Calculated properties

diffusive transport of magnesium along the Cu(111)/TiN(111) coincidence interface (TiN terminated by N), matched at 4:3 surface cells, rotated by 30°, TiN strained by -2.4% and -2.4% by DFT-PBEsol (remark: the same calculation in r2SCAN missed its lab check; an idealized interface) => E_m(Mg_Cu–V_Cu) along [-101] 0.80 eV, E_m(Mg_Cu–V_Cu) along [1-21] 0.80 eV
the reaction (CH3)2NNH2* → CH3N(CH2)NH2* + H* on Rh(111) precovered with 7.9 NH per nm², 1.01 nm² cell by RPBE//rev-vdW-DF2 (remark: the barrier may be too high, as the path starts above the reactants' lowest state; it binds differently on the clean surface) => TS energy shift, covered minus clean surface, gas-referenced 1.54 eV
gas-phase dissociative ionization e⁻ + GeEt4 → GeEt3 + C2H5⁺ + 2 e⁻ by CCSD(T)//ωB97X-D3(BJ) (remark: not checked against measurements) => reaction threshold energy from thermochemistry at 0 K 11.43 eV
insertion VCl4(g) + SiCl2(g) → V(SiCl3)Cl3(g) by PW6B95-D3(BJ)//ωB97X-D3(BJ) (remark: the same calculation in ωB97M-V missed its lab check on transition metals' reaction enthalpies) => Δ_rH(298 K) -127.0 kJ mol⁻¹
Ru (space group P63/mmc), Si-Si pair (Si on Ru's site), 96-site supercell, 4.69 Å apart, on lattice sites 4.69 Å apart, sharing 2 host neighbours by DFT-r2SCAN (remark: this method missed its lab check on indium's pairs in Cu and Ag; the interaction reaches far, so further shells and periodic images may matter) => E_b (positive if bound) 0.050 eV
a-GaZnO (Ga:Zn = 5:1), O atom (bonded to 2 Ga and 1 Zn; 3.27 Å from the defect) at an O vacancy (charge +2; the missing O was bonded to 3 Ga; nearest metals Ga at 2.6 Å, Ga at 2.7 Å, Ga at 2.8 Å, Ga at 3.0 Å and Ga at 3.4 Å) by DFT-r2SCAN (remark: not checked against measurements; a learned potential made the glass; without the cell's charged background, about 0.2 eV higher per unit of positive charge; with the core hole its sign may differ) => initial-state contribution to the O 1s binding energy shift from the average over O atoms in the defect-free film 0.13 eV, O 1s BE shift (initial state only, same atom, defective minus pristine) -0.11 eV
bare W(110), adsorbed product of the step WCl4* → WCl3* + Cl* (earlier: WCl5 dissociates at its bond to Cl), coverage 0.88 per nm² by r²SCAN on r²SCAN+rVV10 geometries (remark: the product may have lower forms) => work function Φ of the adsorbate/substrate system 4.42 eV
beta-silicon nitride, carbon atom occupying a silicon lattice site neighboring a titanium atom occupying a silicon lattice site, net spin 1 μB at charge -1 and 0 μB at charge -2, in a metastable form at charge -2 by DFT-r2SCAN (remark: it has rearranged away from the named sites; this method missed its lab check) => (-/2-) double acceptor level above the valence band 3.60 eV, (-/2-) double acceptor level below the conduction band 1.39 eV
O vacancy near the interface of SiO2 on polar 4H-SiC surfaces, 3.1 Å into the amorphous SiO2 from interface 1, the Si face, (0001), of 4H-SiC against SiO2, total charge 0, reaction: Si-Si + NH3 → Si-NH2 + H-Si by HSE06 + transition-state theory with a kT/h prefactor (remark: one path at one site in one model; the bonds that change differ from those named; an end point may not be fully relaxed; the products have a lower arrangement; not checked against measurements) => log10 of the ZPE-corrected reverse rate constant in s⁻¹ at 125 °C -11.5, log10 of the ZPE-corrected reverse rate constant in s⁻¹ at 400 °C -1.3
Ge–O bond breaking by HF(aq) in the oxide of SiGe modeled as a GeF3-OSiH3 cluster, 3 further explicit waters, etchant at 1 mol/L, associative path by ωB97M-V/SMD//B3LYP-D4 (remark: this method missed its lab check; no saddle was found, so a constrained structure stands in for it) => Gibbs energy change at 25 °C on going from the separated reactants to transition state 1 (Ge-F formation accompanied by 2 H transfers) 30.1 kJ mol⁻¹
a-InGaO (In:Ga = 1:5), O atom (neighbours Ga at 1.75 Å (which has 4 O), Ga at 1.76 Å (4 O); 1.56 Å from the defect) at an O vacancy (charge +2; the missing O was bonded to 2 Ga; nearest metals Ga at 2.7 Å, Ga at 2.7 Å, Ga at 2.9 Å, Ga at 2.9 Å and Ga at 3.4 Å) by r²SCAN ΔSCF (remark: not checked against measurements; a learned potential made the glass; includes a lasting rearrangement of the glass; without the cell's charged background, about 0.2 eV higher per unit of positive charge) => O 1s BE shift vs. mean O BE of the defect-free film -0.85 eV
Ta2AlC (space group P63/mmc), vacancy-mediated migration of tin, on Al's site, paired with a vacancy of Al by DFT-r2SCAN (remark: not checked against measurements) => impurity–vacancy binding energy (positive if attractive) 0.33 eV
amorphous In-Ga-Zn-O (In:Ga:Zn = 3:2:1), O atom (of a hydroxyl; neighbours Ga at 1.95 Å (which has 4 O), In at 2.20 Å (5 O), In at 2.35 Å (6 O); H at 0.990 Å; 0.99 Å from the defect) at interstitial H (charge +1; as a hydroxyl; nearest metals Ga at 2.4 Å, In at 2.5 Å, In at 2.8 Å, In at 2.9 Å and In at 3.0 Å) by HSE06 ΔSCF on r²SCAN geometries (remark: a learned potential made the glass; without the cell's charged background, about 0.2 eV higher per unit of positive charge) => O 1s BE shift vs. mean O BE of the defect-free film 2.09 eV
the aqueous conversion of [Hf(C2O4)2(OH)(H2O)2]⁻ (pentagonal bipyramidal, singlet, ligand bound by 4 carboxyl O) to [Hf(C2O4)2(OH)(H2O)]⁻ (octahedral, singlet, ligand bound by 4 carboxyl O), balanced by liquid water; ligand, in any protonation state: oxalate by LC-ωPBE-D3(BJ)/SMD//B3LYP-D4 with no outer waters (remark: not checked against measurements) => change in standard Gibbs free energy at 25 °C 17.3 kJ mol⁻¹
wet-etch step in which aqueous HF2⁻ and NH4⁺ together break the Si-N bond of the SiCN model Si(CH3)(OH)2-NHSiH3, 3 further explicit waters, etchant at 1 mol/L, its parts already together, associative path by ωB97M-V/SMD//B3LYP-D4 (remark: this method missed its lab check; in ωB97M-V/SMD it lies below a neighboring minimum, so is no barrier from that side) => Gibbs free energy change from the isolated reactants to transition state 3 (silicon–nitrogen bond scission) at 25 °C 12.8 kJ mol⁻¹
a-GaZnO (Ga:Zn = 2:1), O atom (of a hydroxyl; neighbours Ga at 1.89 Å (which has 4 O), Ga at 1.89 Å (4 O); H at 1.048 Å; 1.05 Å from the defect) at interstitial H (charge +1; as a hydroxyl; nearest metals Ga at 2.2 Å, Ga at 2.3 Å, Ga at 2.6 Å, Ga at 2.8 Å and Ga at 3.4 Å) by LAK with a full core hole on r²SCAN geometries (remark: such values missed their lab check; a learned potential made the glass) => ΔE_onset (O K-edge XAS, relative to the same atom without the defect) 1.36 eV, defect-induced shift of the same atom's O K-edge absorption centroid 1.05 eV
alpha-Al2O3 (space group R-3c), Mo on Al's site, net spin 0 μB at charge +3 and 1 μB at charge +2 by DD-r²SCAN => (3+/2+) triple donor level above the valence band 2.13 eV, (3+/2+) triple donor level below the conduction band 8.02 eV
zinc-blende InP (space group F-43m), C on P's site next to a vacancy of P, charge +2, Cs symmetry by PBEsol at r²SCAN's lattice => average distance between the defect C and its 3 neighbouring In atoms in a supercell of 64 lattice sites sampled at a single k-point 2.201 Å
orthorhombic antimony selenide (space group Pnma), bismuth atom occupying a selenium lattice site, on the 4c site with 3 Sb neighbours at a mean 2.87 Å by DD-RSH-CAM (remark: this method missed its lab check) => lowest stable charge state -1 e
a single Cu adatom on Al(111) with W in a quarter of its top layer by RPBE (remark: not checked against measurements; the adatom is metastable, as it's lower once it enters or rearranges the surface; the added element's arrangement is assumed) => adatom migration barrier for hopping in the most favourable direction 0.341 eV, exchange-mechanism migration barrier of the adatom at the surface 0.195 eV
hafnon (hafnium silicate), silicon-on-hafnium antisite, net spin 0 μB at charge 0 and 1 μB at charge -1 by DFT-HSE06 (remark: such values missed their lab check) => emission FWHM at 0 K for hole capture in charge state -1 0.53 eV
amorphous In-Ga-Zn-O (In:Ga:Zn = 2:1:3), In atom (bonded to 5 O; 3.04 Å from the defect) at an O vacancy (charge +2; the missing O was bonded to 2 In and 1 Zn; nearest metals Zn at 2.4 Å, Zn at 2.6 Å, In at 2.7 Å, In at 3.0 Å and In at 3.1 Å) by DFT-r2SCAN (remark: such values missed their lab check, which had only other elements; a learned potential made the glass) => ¹¹⁵In quadrupolar coupling constant C_Q -182 MHz, quadrupolar asymmetry parameter η_Q 0.62
dimerized Si(100) (2×1) fully covered by OH/H pairs, one per dimer, with the OH groups in line along one side of the row, Cl atom (in Cl3Ge; bonded to Ge; accepting an H bond from O; one of 3 alike) of reacted GeCl4 (split into Cl3Ge (on Si) and Cl (on Si)), coverage 0.85 per nm² by HSE06 ΔSCF on r²SCAN+rVV10 geometries (remark: its lab check passed, but had no case like this; the surface is metastable, as it has a lower form; includes a rearrangement of the slab; other products may be lower) => Cl 2p3/2 core ionization energy (relative to the vacuum level of the surface with no adsorbate, calibrated using one experimental peak) 203.77 eV
zinc-blende Si0.5Ge0.5 (space group F-43m), nickel atom occupying a silicon lattice site, an ordered alloy, charge +1, spin 1/2, about C3v symmetry, nucleus: Ge with 1 Ni at 2.31 Å and 3 Si at 2.41 Å, 2.31 Å from the atom with the most spin by DD-PBE0 on HSE06 geometries (remark: sensitive to the k-mesh; rough, as it's sensitive to the k-mesh; the isotropic part lacks core polarization) => ⁷³Ge isotropic HF parameter a -58.7 MHz, ⁷³Ge dipolar hyperfine constant T (A∥ = a_iso + 2T) -8.54 MHz
bare GaAs (110) substrate, surface Ga atom (bonded to 3 As, and to O of the adsorbate; 0.5 Å below the adsorbate-free surface's top heavy atom) beside intact adsorbed H2O, coverage 0.74 per nm² by r²SCAN on r²SCAN+rVV10 geometries => ground-state partial charge on Ga from Bader analysis 0.84 e, Ga Bader charge (core-hole state, incl. hole charge) 0.80 e
BeSe (beryllium selenide) (space group F-43m), decohesion between adjacent (110) planes, cut between atomic planes 1.83 Å apart, with Be and Se outermost on both sides by DFT-r2SCAN => cohesive stress at a rigid separation of 0.15 Å 8.60 GPa, cohesive stress at a rigid separation of 0.3 Å 13.3 GPa, cohesive stress at a rigid separation of 0.45 Å 15.2 GPa, cohesive stress at a rigid separation of 0.54 Å 15.5 GPa, cohesive stress at a rigid separation of 0.6 Å 15.4 GPa, cohesive stress at a rigid separation of 0.8 Å 14.0 GPa
α-quartz GeO2 (space group P3121), Si on Ge's site next to Si on Ge's site, charge 0, C1 symmetry, local vibrational mode: the 14th highest of 16, in a phonon gap by DFT-r2SCAN (remark: its lab check passed, but had no case like this) => harmonic frequency ω 390 cm^-1, mode wavenumber in the harmonic approximation when both Si atoms in the defect are ³⁰Si rather than ²⁸Si 388 cm^-1
Ta2C (space group P-3m1), Ca migration by the vacancy mechanism, on Ta's site, paired with a vacancy of Ta by DFT-r2SCAN (remark: not checked against measurements; activation energies built on it missed their lab check) => barrier to migration parallel to the (001) plane 4.39 eV, upper bound on the 3D migration barrier 6.96 eV, highest transition-state energy among the impurity hops, referenced to the ground-state impurity–vacancy complex 3.03 eV
Ge-Ce co-doped m-Hf0.5Zr0.5O2 (P21/c), 3.12 cat% Ge and 3.12 cat% Ce, stress-free, one quasi-random Hf15Zr15GeCeO64 cell by r²SCAN+rVV10 => effective number of nearest neighbors of Ge 5.6, average bond length of Ge 1.931 Å, effective number of nearest neighbors of Hf 6.7, average bond length of Hf 2.127 Å, effective number of nearest neighbors of Zr 6.6, average bond length of Zr 2.135 Å
the reaction H2* → 2 H* on Al-terminated Al3Ta(110) precovered with 2.9 I per nm², 1.4 nm² cell by harmonic transition-state theory on r²SCAN+rVV10//rev-vdW-DF2 (remark: the same calculation in rev-vdW-DF2 missed its lab check on clean surfaces' barriers; the saddle is mainly another motion than the bond's breaking) => log10(k_f/s⁻¹) at 200 °C 2.9, log10(k_f/s⁻¹) at 300 °C 4.2, log10(k_f/s⁻¹) at 400 °C 5.1, log10 of the backward rate constant in site⁻¹ s⁻¹ at 300 °C and unit coverages 0.3, log10 of the unblocked reaction probability per gas-surface encounter at 300 °C (no blocking by the layer) -7.6
initially unpassivated palladium (111) surface with fluorine adsorbed to an areal density of 3.8 atoms/nm², reaction 1/2 F2(g) → F(surface), 0.79 nm² cell by RPBE//r²SCAN+rVV10 (remark: r2SCAN+rVV10 missed its lab check; its electronic state is in doubt; r2SCAN+rVV10's magnetism here may be an artefact) => mean ΔE_rxn from zero up to this coverage -1.78 eV, mean ΔE_rxn from 1.3 nm⁻² up to this coverage -1.79 eV
vacant Ge site near the boundary between HfO2 and a Ge(001) substrate, 0.5 Å into the Ge from interface 1, the upper (001) face of Ge against HfO2, at a site bonded to 2 Ge + 2 O by DFT-HSE06 (remark: one site in one model) => net spin moment of the cell at charge -4 0.00 Bohr magnetons, shortest distance between neighboring atoms across the vacancy, O-Ge, charge state -4 1.87 Å